{"formula": "Σ41 (443)[1-10] symmetric tilt grain boundary in fcc Ir", "xc": "r2SCAN", "remark": "a lower structure may exist", "minimum Ir-Ir distance [Å]": 2.47}